DFT results

Q: What does DFT-HSE06 give for a Si atom (bonded to 2 O at 1.65 to 1.66 Å and 2 Si at 2.30 to 2.32 Å; 2.5 Å from the defect's centre; 0.8 Å into the Si0.5Ge0.5 from the interface) at interstitial H (charge -1; 3.3 Å into the Si0.5Ge0.5 from the interface) in a stack of SiO2 on Si0.5Ge0.5(001) pseudomorphic to Si (remark: one small model of the interface; the alloy is an ordered stand-in)?
A: The q_Si (IAO, ground state) is 1.00 e.

Task: estimate the DFT-HSE06 result for a Si atom (bonded to 4 O at 1.58 to 1.81 Å; 3.9 Å from the defect's centre; 3.0 Å into the amorphous SiO2 from the interface) at an O vacancy (charge +1; spin moment 1 μB; 4.6 Å into the amorphous SiO2 from the interface) in a stack of SiO2 on 4H-SiC(1-100) (remark: one small model of the interface; atoms move off their sites).
Answer: q_Si (IAO, ground state) 1.83 e